[r²SCAN+SOC] (0 0 1) Bi₂SnBa₂ surface (Immm), film thickness 10.2 Å: work function Φ = 1.5 eV